Calculated properties

formula; space group; case; method; remark; result
(112̄0)-oriented AgAl₆ surface; R3̄; t_film = 7.5 Å; revPBE; doubtful: it includes the strain energy of another functional's geometry; surface energy σ 0.78 J/m2
HfTi₂VO₈; Pm; -; PBEsol; -; largest on-site spin moment 0.665 μB
BeZnS₂; P3m1; neutral Be on the S site (next to 3 Be and 1 Zn), 36-atom simulation cell, -3% equibiaxial strain parallel to (0001); HSE06; -; "theoretical largest Eg near the Fermi energy 0.925 eV; theoretical HOMO-LUMO gap 0.679 eV; total spin magnetic moment of the cell 2 μB; largest on-site spin moment 0.413 μB"
(010)-oriented ordered In₀.₂₅Ga₀.₂₅Al₀.₅P surface; Cm; t_film = 9.8 Å; PBE; -; ionization potential 5.50 eV